K2ScH5 (P4/mmm)
functional: hybrid DFT (HSE06)
remark: doubtful: it includes the strain energy of another functional's geometry
ΔHf: -0.32 eV per atom

Ta2AuAl (Cmm2)
functional: optB88-vdW
ΔHf: -0.16 eV per atom

orthorhombic ScTi₃ (Cmcm, #63)
functional: hybrid DFT (HSE06)
remark: doubtful: it includes the strain energy of another functional's geometry
ΔHf: 0.06 eV per atom

orthorhombic InLaZn₄ (Cmmm, #65)
functional: PBEsol+D3(BJ)
remark: doubtful: it includes the strain energy of another functional's geometry
ΔHf: -0.30 eV per atom

cubic Ba₂MnO₆Te (Fm3̄m, #225)
functional: hybrid DFT (HSE06)
remark: not the ground state
ΔHf: -2.17 eV per atom

tetragonal FeNiSi₂ (P4/mmm, #123)
functional: RPA@PBEsol
remark: doubtful: it includes the strain energy of another functional's geometry
ΔHf: -0.20 eV per atom

Hg4SSe2Te (C2/m)
functional: PET-OMAD-S (machine-learned potential)
ΔHf: -0.09 eV per atom

hexagonal AsNiPd (P6̄2m, #189)
functional: SCAN
remark: doubtful: it includes the strain energy of another functional's geometry
ΔHf: -0.37 eV per atom

hexagonal BaNi₂Pt₃ (P6/mmm, #191)
functional: DFT (r2SCAN)
ΔHf: -0.45 eV per atom

CaAuC2 (Amm2)
functional: DFT (PBEsol)
ΔHf: 0.21 eV per atom

tetragonal Br₄H₂KTl (I422, #97)
functional: vdW-DF2
ΔHf: -1.05 eV per atom

tetragonal Au₂Ti₅W (P4̄m2, #115)
functional: PET-OMat-S (machine-learned potential)
ΔHf: -0.27 eV per atom

orthorhombic Mg₂S₃TeZn₂ (Cmmm, #65)
functional: AM05
ΔHf: -0.76 eV per atom

monoclinic LuNbOS₃ (C2, #5)
functional: DFT (r2SCAN)
ΔHf: -1.86 eV per atom

tetragonal zinc silicate (I4̄2m, #121)
functional: r2SCAN+D3(BJ)-ATM
remark: doubtful: it includes the strain energy of another functional's geometry
ΔHf: -2.24 eV per atom
expt.: Zn2SiO4 (willemite, R-3): formation enthalpy -1636.5 kJ/mol (298 K)

orthorhombic CsHg₂Li₂RbS₄ (Cmm2, #35)
functional: DFT (PBEsol)
ΔHf: -0.92 eV per atom